DFT results

α-AlF3 (space group R-3c), Pb on Al's site / r2SCAN with HSE06 band edges (remark: this method missed its lab check) / highest stable charge 1 e / lowest stable charge -1 e
MgZn$_3$Se$_4$ (space group P$\bar{4}$3m, no. 215), bismuth-on-magnesium substitution (Bi$_\text{Mg}$), chemically ordered alloy / DD-RSH-CAM (remark: a lower state may be missing; a further charge may be stable) / highest stable charge 1 e / lowest stable charge -1 e
rhombohedral LaAlO$_3$ (space group R$\bar{3}$c, no. 167), erbium-on-aluminum substitution (Er$_\text{Al}$) / r2SCAN with HSE06 band edges / highest stable charge 1 e / lowest stable charge 0.00 e
MgAl2O4 spinel (space group Fd-3m), Be on Mg's site / r2SCAN with HSE06 band edges / highest stable charge 1 e / lowest stable charge 0.00 e
Ge$_4$SeS$_3$ (space group P$\bar{1}$, no. 2), antimony-on-sulfur substitution (Sb$_\text{S}$), atomically ordered alloy, substitution at the 2i Wyckoff site, 3 neighbouring Ge atoms, average site–Ge distance 2.44 Å / r2SCAN+rVV10 with HSE06 band edges (remark: a further charge may be stable; this method missed its lab check) / highest stable charge 1 e / lowest stable charge -1 e
ZrSiO4 (space group I41/amd), Na on Zr's site / HSE06 hybrid DFT / highest stable charge 1 e / lowest stable charge -3 e
Mg$_3$CdTe$_4$ (space group P$\bar{4}$3m, no. 215), interstitial carbon (C$_\text{i}$), chemically ordered alloy / HSE06 hybrid DFT (remark: a lower state may be missing; a charge may not be stable; this method missed its lab check) / highest stable charge 3 e
HfZrO4 (space group P21), Sc on Hf's site, an ordered alloy / HSE06 hybrid DFT (remark: not checked against measurements) / highest stable charge 1 e / lowest stable charge -1 e